First-principles data

crystal  system  functional  remark  E(pre-reaction complex) − E(empty glass) − E(free molecule) [eV]
H-containing amorphous SiOCN (11 at.% H, simulated as Si₄₀O₄₀N₁₈C₁₀H₁₄)  reaction Si-N + HCl → Si-Cl + H-N of one molecule with one Si-N bond, one 1.72 Å bond picked for low TS energy, with 1 O and 3 N on the attacked Si and 1 H and 2 Si on the leaving N, whose other bonds make 116° and 116° with the reacting bond  PBE0-D3(BJ) on r2SCAN+rVV10 geometries  not checked against measurements; the glass is a bond-switching model  -0.56
organosilicate glass (SiCOH) with 25% of the bridging O atoms replaced by CH₂ (Si₃₂C₁₆O₄₈H₃₂ supercell)  reaction Si-O + HCl → Si-Cl + H-O of one molecule with one Si-O bond, attack on Si bonded to 3 O and 1 C, cleaving one typical 1.62 Å bond to O that bridges 2 Si at 142°  rev-vdW-DF2 on r2SCAN+rVV10 geometries  not checked against measurements; the glass is a bond-switching model  -0.18
amorphous hydrogenated silicon carbonitride (a-SiCN:H) containing 39 at.% hydrogen (Si₃₆N₂₂C₂₈H₅₄ model)  reaction Si-H + H2S → Si-SH + H2 of one molecule with one Si-H bond, at one Si–H bond of length 1.5 Å chosen for a low saddle-point energy, with nearest neighbours 2 H, 1 N and 1 C for the attacked atom and 1 Si for the leaving atom  r2SCAN+rVV10  not checked against measurements; the glass is a bond-switching model  -0.44
porous carbon-doped oxide (SiCOH) with a methyl-to-silicon ratio of 2:3 (Si₂₇C₁₈O₄₅H₅₄ supercell)  reaction Si-O + H2 → Si-H + H-O of one molecule with one Si-O bond, one 1.64 Å bond screened for low saddle-point and product energies, nearest neighbours 3 O plus 1 C for the attacked Si and 2 Si for the leaving O, whose bond angle is 128°  r2SCAN+rVV10  not checked against measurements; the glass is a bond-switching model  0.07
H-containing amorphous SiBCN (8 at.% H, simulated as Si₂₈B₂₄N₅₄C₈H₁₀)  reaction B-C + H2 → B-H + H-C of one molecule with one B-C bond, one 1.64 Å bond picked for low TS energy, with 1 N and 2 C on the attacked B and 2 B and 2 Si on the leaving C, whose other bonds make 91°, 117° and 121° with the reacting bond  r2SCAN on r2SCAN+rVV10 geometries  not checked against measurements; the glass is a bond-switching model; this glass's gap and easiest reactions may be those of defects  -0.06
borophosphosilicate glass with three B and two P to 14 Si (modelled as Si28B6P4O75)  reaction P-O + H2O → P-OH + H-O of one molecule with one P-O bond, at one 1.56 Å bond picked as typical, with the attacked P bonded to 4 O, and the leaving O to 1 P and 1 Si at an angle of 147° to the bond  r2SCAN on r2SCAN+rVV10 geometries  not checked against measurements; the glass is a bond-switching model; other bonds change too  -0.50
GeO₂ in the amorphous state  reaction Ge-O + H2O → Ge-OH + H-O of one molecule with one Ge-O bond, one representative site, d(Ge–O) = 1.76 Å, ∠Ge–O–Ge = 126°, attacked Ge bound to 4 O, leaving O to 2 Ge  rev-vdW-DF2 on r2SCAN+rVV10 geometries  not checked against measurements; a learned potential made the glass; other bonds change too  -0.61
amorphous Zr2Al2O7  reaction Al-O + NH3 → Al-NH2 + H-O of one molecule with one Al-O bond, at one 1.85 Å bond picked for a low transition state, with the attacked Al bonded to 5 O, and the leaving O to 1 Al and 3 Zr at angles of 91°, 101° and 110° to the bond  PBE0-D3(BJ) on r2SCAN+rVV10 geometries  not checked against measurements; a learned potential made the glass; the search is unsure in glasses with a metal  -0.43